the hafnium zirconium nitride HfZrN (space group P2/m) was studied in PBEsol, where its bulk modulus equals 169 GPa.